Compound	Case	Functional	Remark	Isotropic hyperfine parameter a for In-115 [MHz]	¹¹⁵In A-tensor principal value (smallest by absolute value) [MHz]	Principal value of A(¹¹⁵In) with the second-largest magnitude [MHz]	Largest-magnitude principal value of the ¹¹⁵In hyperfine tensor [MHz]
a-InGaZnO4 cooled at a rate of 270 × 10¹² K/s	In atom (neighbours O at 2.09, 2.11, 2.18, 2.20 and 2.31 Å; nearest metal Ga at 2.86 Å; 2.78 Å from the defect) at an O vacancy (charge +1; the missing O was bonded to 2 In, 1 Ga and 1 Zn; nearest metals In at 1.9 Å, Zn at 2.3 Å, In at 2.8 Å, Ga at 3.3 Å and Ga at 3.4 Å)	DFT-r2SCAN	not checked against measurements; a learned potential made the glass; it may ionize in a larger cell; this method's Ga and In couplings were 30 to 70% too small in two measured radicals; the isotropic part lacks core polarization; this form is never the stable one in HSE06	145	144	144	147